intermetallic PdAg3 in I4/mmm
functional: PET-OMat-S (machine-learned potential)
ΔE relative to Pm-3m: 2.04 meV atom⁻¹

Ni2PdO4 in Cmmm
functional: hybrid DFT (HSE06)
remark: not the ground state
volume per atom: 11 Å^3/atom

Na2PbCl4 in Cmmm
functional: PET-OMAD-S (machine-learned potential)
frequency of the lowest Γ-point optical mode (negative values denote imaginary frequencies): 35.54 cm-1

MgHgZn3Te5 (magnesium mercury zinc telluride) in R3m
functional: DFT (PBEsol)
theoretical smallest valence-to-conduction band gap at the same k-point: 0.467 eV